Calculated properties

r²SCAN run on La3Ru2Sn2 (space group Immm), 119Sn Mössbauer spectrum finished: isomer shift against CaSnO3 or SnO2 (Sn) = 1.84 mm/s, quadrupole splitting (Sn) = 0.51 mm/s, field gradient Vzz (Sn) = -5.79 ×10²¹ V/m², field gradient's asymmetry (Sn) = 0.64
r²SCAN run on In4Ge (space group C2/m) finished: electrons per atom (filled shells, Ge 4p) = 2.4, band centre from the Fermi level (filled shells, Ge 4p) = -3.19 eV